{"formula": "TaNiGe", "sg": "Pnma", "case": "at the r2SCAN equilibrium geometry, lattice constants ordered b < a < c", "xc": "r2SCAN", "resistivity–mean free path product for transport along a, constant-λ approximation [×10⁻¹⁶ Ω m²]": 13.9, "ρλ along the b axis at constant λ [×10⁻¹⁶ Ω m²]": 23.7, "ρ₀λ product along c (constant mean free path approximation) [×10⁻¹⁶ Ω m²]": 23.8, "ρ0λ from the directionally averaged conductivity in the constant-mean-free-path approximation [×10⁻¹⁶ Ω m²]": 19.2}
{"formula": "reaction AlH(iPr-amd)* → AlH* + iPr-amd* on Al/Co-terminated CoAl(110)", "case": "iPr-amd: N,N'-diisopropylacetamidinate", "xc": "harmonic transition-state theory on RPBE//rev-vdW-DF2", "remark": "a much lower path may exist; DFT didn't follow the whole path", "base-10 logarithm of the forward reaction rate constant in s⁻¹ at 200 °C": -25.0, "base-10 logarithm of the forward reaction rate constant in s⁻¹ at 300 °C": -18.9, "base-10 logarithm of the forward reaction rate constant in s⁻¹ at 400 °C": -14.6, "log10 of the reverse rate constant in s⁻¹ at 300 °C, per site at unit coverages": 2.4}
{"formula": "low-density a-InGaZnO4 (ρ = 5.53 g/cm³)", "case": "Zn atom (neighbours O at 1.89, 1.95, 2.07 and 2.30 Å; H at 1.79 Å; nearest metal Ga at 2.79 Å; 1.79 Å from the defect) at interstitial H (charge 0; as H on metal; nearest metals Zn at 1.8 Å, In at 2.4 Å, Zn at 2.5 Å, In at 2.9 Å and Ga at 3.2 Å)", "xc": "LAK on r²SCAN geometries", "remark": "a learned potential made the glass; the isotropic part lacks core polarization; this form is never the stable one in HSE06", "isotropic part of the ⁶⁷Zn hyperfine interaction [MHz]": -72.6, "⁶⁷Zn hyperfine principal value (smallest in magnitude) [MHz]": -60.6, "⁶⁷Zn hyperfine principal value (intermediate in magnitude) [MHz]": -68.0, "largest-magnitude principal value of the ⁶⁷Zn hyperfine tensor [MHz]": -89.1}
{"formula": "gas-phase dissociative ionization e⁻ + Hmmp → CH3OCH2C(CH3)2 + OH⁺ + 2 e⁻", "case": "parent molecule: 1-methoxy-2-methyl-2-propanol", "xc": "ωB97M-V//ωB97X-D3(BJ)", "Eth (thermochemical, 0 K) [eV]": 17.10}
{"formula": "TiSi2", "sg": "Cmcm", "case": "Ti vacancy", "xc": "LAK + defect scattering theory", "remark": "not checked against measurements", "average residual resistivity per at.% over crystal directions, dilute limit [μΩ cm per at.%]": 86.3}
{"formula": "OH-terminated amorphous HfO2 (6.7 OH nm⁻²)", "case": "reaction [C2H3O2]* + Hf(MeCp)2Me2 → Me* + [C2H3O2]Hf(MeCp)2Me* (Hf(MeCp)2Me2 = dimethylbis(methylcyclopentadienyl)hafnium) at a full inhibitor layer of acetic acid (bound by AcOH + OH* → C2H3O2* + H2O; 6.7 per nm²), 1.19 nm² supercell, gas pressure 10 Pa", "xc": "transition-state theory on r²SCAN+rVV10", "remark": "not checked against measurements; from a constrained structure, not a true saddle; one patch of a glass that a learned potential made; other bonds change too; the product can fall back, so it assumes a further step that takes 1 s; with estimated vibrations", "log10 of the site-normalised net rate (s⁻¹) at 150 °C, parallel reactions not considered": -27.3, "log10 of the site-normalised net rate (s⁻¹) at 250 °C, parallel reactions not considered": -25.2, "log10 of the site-normalised net rate (s⁻¹) at 350 °C, parallel reactions not considered": -23.8}
{"formula": "bond-breaking step MoOCl4* → MoCl4* + O* on hydrogen-precovered molybdenum (321), 10.8 H nm⁻²", "case": "lateral cell area: 1.11 nm²", "xc": "harmonic transition-state theory on optB88-vdW//rev-vdW-DF2", "remark": "the same calculation in rev-vdW-DF2 missed its lab check on clean surfaces' barriers; the barrier may be too high, as the path starts above the reactants' lowest state; the layer rearranges into a higher form than its reference, and a lower one may exist; may be too fast, as any rise to the separated fragments isn't counted; further bonds break past the saddle", "log10 of the reactive sticking coefficient at 300 °C, neglecting site blocking by the layer": 0.0}
{"formula": "InN(11-20) clean surface", "case": "reaction Be (adatom) + In (top layer) → Be (top layer) + In (adatom) (incorporation of an adatom), lateral cell area of 1.40 nm²", "xc": "HSE06-D3(BJ)//r²SCAN+rVV10", "remark": "not checked against measurements", "incorporation energy E_inc, negative for favourable incorporation [eV]": -2.34}
{"formula": "extra Na atom in organosilicate low-k glass (SiCOH) with one methyl group bonded to each Si", "case": "charge state q = +1, arithmetic mean over cells", "xc": "r2SCAN", "remark": "not checked against measurements; the glass is a bond-switching model", "migration energy barrier to a distance of 10 Å, referenced to the lowest site [eV]": 0.76}
{"formula": "amorphous In2O3", "case": "O atom (bonded to 4 In at 2.12 to 2.52 Å), defect-free, quenched sample 4", "xc": "r²SCAN with semicore states", "remark": "such values missed their lab check; a learned potential made the glass", "¹⁷O NMR quadrupolar coupling parameter C_Q [MHz]": -3.57}
{"formula": "Si-doped polar orthorhombic (Pca2_1) HfO2 with Si on 6.25% of the cation sites and uncompensated vacancies on 3.12% of the O sites", "case": "no applied stress, one quasirandom Hf30Si2O62 supercell, single-domain homogeneous reversal, Pbcm-mediated, O crossing from one side of the cation planes to the other", "xc": "r²SCAN+rVV10", "remark": "this method missed its lab check; real films switch at far lower fields", "forward-switching intrinsic Ec, from the steepest gradient of the energy–polarization path [MV/cm]": 38.0, "Ec (intrinsic, max. path slope, backward) [MV/cm]": 23.9}
{"formula": "zinc-blende GaAs", "sg": "F-43m", "case": "vacancy of Ga, net spin 3 μB at charge 0 and 2 μB at charge -1", "xc": "r²SCAN + one-dimensional multiphonon theory with HSE06 coupling", "remark": "the spin is unsure; the carrier changes its orbital on the way; from an extrapolated curve; other routes probably dominate; such values missed their lab check badly, and real capture can be far faster", "direct MPE electron capture cross section at 300 K (initial charge 0) [cm²]": 1.1e-22}